Simulation summary

## ordered PbSe<sub>0.8</sub>Te<sub>0.2</sub> (space group R-3m), at a pressure of 6 GPa
PET-MAD-S 1.6 (machine-learned potential) results
volume: 27.6 Å³/atom

## ordered In<sub>0.2</sub>Ga<sub>0.8</sub>As (space group I-4m2)
PET-OMat-S+D3(BJ) (machine-learned potential) results
remark: without LO-TO splitting
top optical phonon: 269 cm-1

## B1 C2 Hg2 (space group I4/mmm)
r²SCAN results
density of states within about 0.2 eV of the Fermi level: 0.203 states/eV per atom

## As2 F2 O6 Zr1 (space group P-3m1)
PBEsol results
remark: doubtful
hole mass (harmonic mean over directions): 2.271 m_e

## Ge5 Sn1 (space group P3m1), at a pressure of 6 GPa
GFN1-xTB (tight binding) results
lowest optical phonon at the zone centre (negative if imaginary): 24.22 cm⁻¹

## As1 Ga1 P1 Tl1 (space group R3m)
PBEsol results
lowest optical phonon at the zone centre (negative if imaginary): 28.12 cm⁻¹

## ordered HgMo<sub>0.5</sub>W<sub>0.5</sub>O<sub>4</sub> (space group C2)
r²SCAN+D3(BJ) results
energy of formation: -1.65 eV/atom

## Nb2N2SO (space group P-1)
r²SCAN+D3(BJ)-ATM results
energy of formation: -1.44 eV/atom

## LaYCu2 (space group Amm2), on the lattice of LaYPd2
WC results
density of states within about 0.2 eV of the Fermi level: 0.944 states/eV per atom
mean Fermi velocity: 2.545 10⁵ m/s

## Al1 Rh1 W2 (space group Pmm2)
PBEsol results
lowest optical phonon at the zone centre (negative if imaginary): -42.62 cm⁻¹

## Ga1 Pd1 Zr1 (space group P-6m2)
PBEsol results
energy of formation: -0.77 eV/atom

## wurtzite MgTe (space group P63mc)
PET-MAD-S 1.6 (machine-learned potential) results
remark: without LO-TO splitting
top optical phonon: 278 cm-1